Simulation summary

Task: estimate the LDA result for Mg4Sc5Ni (No. 123).
Answer: bulk elastic modulus 60 GPa